First-principles data

r2SCAN+rVV10 run on monoclinic Ba₄I₂PoSe (P2/m, #10) finished: formation energy = -1.9 eV/atom
r2SCAN+rVV10 run on trigonal S₄Ta₃Te₂ (P3m1, #156) finished: formation energy = -0.9 eV/atom
r2SCAN+rVV10 run on orthorhombic CsGaPbTe₃ (Cmcm, #63) finished: formation energy = -0.7 eV/atom
r2SCAN+rVV10 run on AuTeCl8 (P-1) finished: formation energy = -0.6 eV/atom
r2SCAN+U run on triclinic Cu₂La₂O₅ (P1̄, #2) finished: formation energy = -2.4 eV/atom
r2SCAN run on trigonal Ba₆InPdRh (P312, #149) finished: formation energy = -0.3 eV/atom
r2SCAN run on tetragonal Ag₆CaGa₂ (P4/mmm, #123) finished: formation energy = -0.2 eV/atom
r2SCAN+rVV10 run on monoclinic I₄LaNa (P2/m, #10) finished: formation energy = -1.6 eV/atom
r2SCAN run on cubic BiF₆Pd (Fm3̄m, #225) finished: formation energy = -2.0 eV/atom
r2SCAN+rVV10 run on orthorhombic AsK₂P₂ (Fmmm, #69) finished: formation energy = -0.5 eV/atom
r2SCAN run on tetragonal FeRuScSi₂ (I4̄m2, #119) finished: formation energy = -0.7 eV/atom
r2SCAN run on orthorhombic HfLiS₄Y (Imma, #74) finished: formation energy = -2.0 eV/atom
r2SCAN run on tetragonal FeNiScSi₂ (I4̄m2, #119) finished: formation energy = -0.6 eV/atom
r2SCAN run on LaMg11Cu (C2/m) finished: formation energy = -0.1 eV/atom
r2SCAN run on orthorhombic Ge₈RuY₄ (Pmm2, #25) finished: formation energy = -0.6 eV/atom
r2SCAN+rVV10 run on trigonal AsBr₂Ce₂ (P3̄m1, #164) finished: formation energy = -1.9 eV/atom
r2SCAN run on Ca2Zn2Ga (C2/m) finished: formation energy = -0.4 eV/atom
r2SCAN run on Ba3CaGa3 (P63/mmc) finished: formation energy = -0.4 eV/atom
r2SCAN run on monoclinic As₃GeP₂Sc₆ (C2/m, #12) finished: formation energy = -1.5 eV/atom
r2SCAN+U run on triclinic Fe₃LiO₄ (P1̄, #2) finished: formation energy = -1.7 eV/atom
r2SCAN+U run on MgFeAlO4 (P4122) finished: formation energy = -2.7 eV/atom
r2SCAN run on cubic AlNiSc₄ (F4̄3m, #216) finished: formation energy = -0.4 eV/atom
r2SCAN+U+rVV10 run on tetragonal Cl₇K₃Mn (P4/mbm, #127) finished: formation energy = -1.7 eV/atom
r2SCAN+rVV10 run on monoclinic PdPt₅Se₁₂ (C2/m, #12) finished: formation energy = -0.4 eV/atom
r2SCAN run on tetragonal Al₂CoFe₂RhTi₂ (P4̄m2, #115) finished: formation energy = -0.6 eV/atom
r2SCAN+U run on monoclinic Fe₂Fr₂K₄O₅ (C2/m, #12) finished: formation energy = -1.5 eV/atom
r2SCAN run on monoclinic GeO₃Rb₂ (P2₁/c, #14) finished: formation energy = -1.9 eV/atom
r2SCAN+U run on K4MnMo3O12 (P-1) finished: formation energy = -2.2 eV/atom
r2SCAN run on orthorhombic CuNi₂Ta (Pmmn, #59) finished: formation energy = -0.2 eV/atom
r2SCAN run on tetragonal Au₅InMg₄ (P4/mmm, #123) finished: formation energy = -0.5 eV/atom
r2SCAN run on rhombohedral Fr₂O₁₂Te₃U (R3̄m, #166) finished: formation energy = -1.8 eV/atom
r2SCAN run on orthorhombic Pr₅Sn₄ (Pnma, #62) finished: formation energy = -0.9 eV/atom